Simulation summary

| crystal | case | theory | remark | reaction energy for filling the oxygen vacancy with ½F2 (charge state 0 → +1, Fermi level at the CBM, negative if favorable) [eV] | reaction energy for filling the oxygen vacancy with ½F2 (charge state +2 → +1, Fermi level at the CBM, negative if favorable) [eV] |
|---|---|---|---|---|---|
| F on O's site in amorphous InGaZnO4 of low density (5.24 g/cm³) | at an O site originally bonded to Ga at 1.80 Å, Ga at 1.87 Å, Zn at 1.95 Å | HSE06 (relaxed in HSE06) | a learned potential made the glass; not checked against measurements; one site in one model | -4.05 | -3.99 |